Computed values

formula & case & method & remark & C 1s binding energy (referenced to the vacuum level of the adsorbate-free surface, calibrated to one measured line) [eV] \\
\hline
(101) surface of α-cristobalite SiO2 with a single-silanol density of 4.9 nm⁻² & C atom (in CH3Cl3MoO; bonded to 3 H and O) of the adsorbed product of the step O-MoCl4* + MeOH → O-MoCl3(OMe)* + HCl (earlier: MoCl5 binds at O-H and loses Cl as HCl), coverage 0.61 × 10¹⁴ cm⁻² & HSE06 ΔSCF on r2SCAN+rVV10 geometries & its lab check passed, but had no case like this; the product may have lower forms & 292.48 \\